First-principles data

gaseous SiMe2(tBu)⁺, singlet, cation of: (tert-butyl)dimethylsilicon by ωB97X-D3(BJ) → vibrational zero-point energy 5.324 eV
a Si vacancy with added H near the interface of SiO2 on Si(001) (model 3), 3.4 Å into the Si from interface 1 by TASK (remark: one site in one model; includes a wider rearrangement of the stack; the same calculation in HSE06 missed its lab check) → (0/-1) charge transition level above the Si VBM 0.17 eV
Mo(110) (clean surface), trimethylamine adsorbed, 1.12 nm² cell by optB88-vdW//r2SCAN+rVV10 (remark: not checked against measurements) → adsorption energy for molecular (undissociated) adsorption, negative if favourable -1.23 eV
reaction Co(iPr-amd)2* → Co(iPr-amd)* + iPr-amd* on Co(0001), iPr-amd: N,N'-diisopropylacetamidinate by rev-vdW-DF2 (remark: this method missed its lab check; DFT didn't follow the whole path) → activation energy from the adsorbed reactant 0.71 eV, transition-state energy relative to the gas-phase reactant -2.31 eV
elementary step Ti(CH3)I3* → TiI3* + CH3* on Al-terminated γ-phase TiAl(110) by rev-vdW-DF2 (remark: this method puts whole depositions too far uphill) → energy of reaction with all species adsorbed separately 0.19 eV
cation-deficient wurtzite Al0.83Sc0.17N with 4.17% of cation sites vacant to compensate O on 12.5% of anion sites, stress-free, one quasi-random Al38Sc8N42O6 cell by r2SCAN+rVV10 → longitudinal acoustic velocity along c (open circuit) 9.48 km/s
gas-phase reaction Ga(OMe)3 + H2O → Ga(OH)(OMe)2 + MeOH by transition-state theory on r2SCAN-D4//PBE0-D3(BJ) (remark: not checked against measurements; the saddle lies below the separated products; the reactants first form a complex; the barrier from the reactants' complex may be much higher; at the collision or kT/h limit) → log10 of the pseudo-first-order rate coefficient (s⁻¹) at 200 °C under 100 Pa of the co-reactant 7.0
bare monoclinic HfO2(-111), one impact of a neutral 25 eV H atom, incident along the normal, aimed at a point 0.1 Å from the highest Hf atom, on a line that passes 1.69 Å from O at the top and 0.10 Å from Hf 0.9 Å below the top, slab at 0 K, depths below the host's highest atom, negative above it by r2SCAN molecular dynamics (remark: one trajectory, not a mean) → E_kin,slab(t = 0.1 fs) 0.00 eV, E_kin,slab(t = 1 fs) 0.00 eV, E_kin,slab(t = 1.9 fs) 0.00 eV, E_kin,slab(t = 2.9 fs) 0.00 eV, E_kin,slab(t = 3.8 fs) 0.00 eV, E_kin,slab(t = 4.7 fs) 0.11 eV
parallel-oriented BN bilayer during a lateral shift of its top layer from Ab Bc to Ab Ca stacking, under a vertical pressure of 0.5 GPa, sites lettered from the bottom, anions in capitals by r2SCAN+rVV10 (remark: not checked against measurements) → 2D elastic stiffness constant C11 of the monolayer 304.7 N/m, 2D elastic stiffness constant C12 of the monolayer 64.7 N/m
TiN (space group No. 225), close-packed step with a square microfacet (A-step) on the N termination of the (111) surface, unreconstructed, one layer high, from the vicinal (112) surface with terraces 6.9 Å wide, second lowest-energy edge termination in PBEsol at midway chemical potentials, whose least coordinated atom is Ti with 3 neighbours, with 1.3 fewer N atoms per period than the crystal and its terraces would have by r2SCAN+rVV10 on rescaled PBEsol geometries (remark: this method missed its lab check; a single point with large forces left, so relaxing it would change the energy; run without spin, though a magnetic state lies lower; the unreconstructed terrace may be unstable against steps) → E_step per period (μ halfway between the pure-element limits) -32 meV, step energy per unit length at chemical potentials midway between the pure-element limits -10.6 meV/Å, step formation energy per period in the Ti-rich limit (μ_Ti of pure Ti) -2759 meV, step formation energy per period in the N-rich limit (μ_N of pure N) 2696 meV
bare W(110) slab, C atom (bonded to H and 2 C, and to W of the surface; C-C 1.43 to 1.46 Å, C-surface W 2.52 Å; one of 3 alike) of intact adsorbed benzene, coverage 0.88 per nm² by r2SCAN ΔSCF on r2SCAN+rVV10 geometries (remark: its lab check passed, but had no case like this) → C 1s core-electron binding energy (CEBE) from EF on a scale anchored to one measured line 284.52 eV
(2×1)-reconstructed Si(100) surface with each dimer atom capped by one H, Ga atom (in Cl3Ga; bonded to 3 Cl, and to Si of the surface) of reacted GaCl3 (inserted into a surface Si-Si bond), coverage 0.85 per nm² by PBEsol ΔSCF on r2SCAN+rVV10 geometries (remark: its lab check passed, but had no case like this; its calibration, in a metal, may not carry over; other products may be lower) → binding energy Eb of the gallium 2p3/2 level with respect to the vacuum level of the surface without adsorbates (calibrated to one measured line) 1122.24 eV